Within r2SCAN, Ni$_{2}$ScSi in Cmcm is found to have a net magnetization of 0.00 Bohr magnetons per atom.
Within r2SCAN, Cs2LiCo(CN)6 in Fm-3m is found to have a net magnetization of 0.00 Bohr magnetons per atom.
WOsPt in P21/m was studied in r2SCAN, where its net magnetization equals 0.00 Bohr magnetons per atom.
BaFe$_{2}$O$_{4}$ in P6$_{3}$22 was studied in r2SCAN+U, where its net magnetization equals 0.00 Bohr magnetons per atom.
CoCs$_{3}$S$_{3}$ in Cmcm was studied in PBEsol, where its net magnetization equals 0.00 Bohr magnetons per atom.
Within HSEsol, Ba$_{2}$O$_{6}$SrTe in R$\bar{3}$ is found to have a net magnetization of 0.00 Bohr magnetons per atom.
Within r2SCAN, Co$_{16}$In$_{8}$ScZr$_{7}$ in I4mm is found to have a net magnetization of 0.00 Bohr magnetons per atom.
Within r2SCAN, NiP$_{2}$U$_{2}$ in P6$_{3}$/mmc is found to have a net magnetization of 0.00 Bohr magnetons per atom.
Within r2SCAN, Ga$_{7}$Pt$_{6}$Sc$_{4}$ in Im$\bar{3}$m is found to have a net magnetization of 0.00 Bohr magnetons per atom.
Within r2SCAN+rVV10, Be$_{3}$CuS$_{4}$ in P$\bar{4}$m2 is found to have a net magnetization of 0.00 Bohr magnetons per atom.
Within r2SCAN+rVV10, Br$_{2}$F$_{2}$Ta in Cmce is found to have a net magnetization of 0.00 Bohr magnetons per atom.
(S2Cl3)2(SO4) in C2 was studied in PBE+D3, where its net magnetization equals 0.00 Bohr magnetons per atom.